MACE-MPA-0 (machine-learned potential) gives Ba₅CaSr₂Ta₄O₁₈ (P6̄) (remark: doubtful: the cell and its end members may not have kept one structure) an excess enthalpy over a mechanical mixture of P63/m Ba₃SrTa₂O₉ and P63/m Ca₃SrTa₂O₉ of 29.43 meV per atom.